Crystal & Symmetry & Case & Method & Remark & Result \\
\hline
tetragonal SiS2 & I-42d, No. 122 & +2.25% uniaxial deformation along [110], cell otherwise fixed & HSE & - & calculated VBM–CBM gap 4.32 eV \\
Hg3PI3 & Pm, No. 6 & - & r²SCAN & - & V/N 36.3 Å³/atom \\
Nb2GeC MAX phase & - & - & PBEsol+DMFT & - & maximum dynamically screened moment of a d shell in the paramagnetic state 0.059 Bohr magnetons; largest equal-time local magnetic moment of any d shell 1.691 Bohr magnetons; quasi-particle mass in units of the bare band mass 1.059 \\
Al4GeO8 & C2/m, No. 12 & uniaxial [100] strain of -1% & r²SCAN & - & calculated VBM–CBM gap 4.82 eV \\
KNaTa2O6 & Fm-3m & -4.5% biaxial strain in the (001) plane & HSE06+BSE & - & binding energy of the lowest Q = 0 exciton 0.453 eV; n at 589 nm including e–h interaction 2.279 \\
KMg4Sb3 & P4/mmm, No. 123 & - & AM05 & - & lowest optical-branch frequency at the BZ center (negative for an imaginary mode) 46.83 cm⁻¹ \\
BaSeBr & Immm, No. 71 & - & HSE & - & calculated VBM–CBM gap 2.72 eV \\
ordered GaP0.8As0.2 & R3m, No. 160 & in the Ga5P4Sb lattice & SevenNet-0 (machine-learned potential) & without LO-TO splitting & highest Γ-point phonon frequency 323 cm⁻¹ \\
LaCo2Ga & R-3m, No. 166 & - & GGA-PBEsol & - & E_f -0.30 eV atom⁻¹ \\
Ni6In5Sn & R32, No. 155 & - & HSE & - & V/N 17.3 Å³/atom \\
Mg3Hg2ZnS6 & P3m1, No. 156 & - & HSE & - & ρ 4.342 g/cc; average nearest-neighbour interatomic distance 2.455 Å; cell parameter a 4.049 Å; lattice constant c 19.71 Å; mean Mg-site bond distance (CN = 4) 2.457 Å \\
PbB2S3F2 & P31m & - & r2SCAN+rVV10 & doubtful & hole effective mass mh* harmonically averaged over directions 0.541 mₑ; max. Γ phonon freq. (computed cell) 1020 cm⁻¹ \\
Ga5N2P3 & Imm2 & - & r2SCAN+SOC & - & calculated minimum direct energy gap 0.478 eV \\
Sc2AlSi2 & P4/mbm, No. 127 & - & SG4 & - & V/N 17.0 Å³/atom \\
MoPtNi2 & I4/mmm, No. 139 & - & WC & - & V/N 12.8 Å³/atom \\
Au2HgGeS2Se2 & C2, No. 5 & - & r2SCAN+rVV10 & - & me* 0.34 mₑ \\